DFT results

optB88-vdW//rev-vdW-DF2 run on CH2C(CH2)NH2(ads) on NiSi2(111) with Si termination (remark: the same calculation in rev-vdW-DF2 missed its lab check) finished: formation energy w.r.t. CH4(g) + NH3(g) + H2(g) = 2.08 eV
rev-vdW-DF2 run on CH2NH2 adsorbed on Si-terminated tetragonal MoSi2(112) (remark: this method missed its lab check) finished: formation energy w.r.t. CH4(g) + NH3(g) + H2(g) = 0.35 eV